β-Ga2O3, clean (010) surface, ordered monolayer of the phosphonic acid C6H7O3P (R-PO(OH)2 → RPO3H* + H*, R = phenyl, H* on a surface anion); optB88-vdW on rev-vdW-DF2 geometries (remark: not checked against measurements; the uncoated surface has a lower, rebuilt form; a small difference, which magnifies errors; at one density or more, protons moved, so the layer isn't quite the equation's product; at one density or more, includes a rearrangement of the surface); reaction energy per added molecule (on going from 1.46 to 2.91 per nm², negative if favourable): -3.9 eV; reaction energy per added molecule (on going from 2.91 to 4.37 per nm², negative if favourable): -2.5 eV
bare Al(111), ordered monolayer of the phosphonic acid C12H27O3P (R-PO(OH)2 → RPO3H* + ½ H2, R = dodecyl); r2SCAN+rVV10 on rev-vdW-DF2 geometries (remark: not checked against measurements; a thicker slab binds a little more weakly; a small difference, which magnifies errors); reaction energy per added molecule (on going from 3.63 to 4.15 per nm², negative if favourable): -3.0 eV; reaction energy per added molecule (on going from 4.15 to 4.84 per nm², negative if favourable): -3.6 eV
bare rutile GeO2(110), ordered monolayer of the carboxylic acid C13H26O2 (R-COOH → RCOO* + H*, R = dodecyl, H* on a surface anion); BEEF-vdW on rev-vdW-DF2 geometries (remark: not checked against measurements; sensitive to the slab's thickness; a small difference, which magnifies errors; at one density or more, protons moved, so the layer isn't quite the equation's product); reaction energy per added molecule (on going from 3.74 to 4.20 per nm², negative if favourable): 1.8 eV
(0001) face of bare titanium, ordered monolayer of the thiol C6H6S (R-SH → RS* + ½ H2, R = phenyl); optB88-vdW on rev-vdW-DF2 geometries (remark: not checked against measurements; r2SCAN+rVV10's magnetism here may be an artefact; a small difference, which magnifies errors; at one density or more, a ring has leant over, and binds through its carbons; at one density or more, a packing with broken molecules is lower, so the layer may not last; at one density or more, without spin, though the layer may be magnetic); reaction energy per added molecule (on going from 3.37 to 3.85 per nm², negative if favourable): -6.9 eV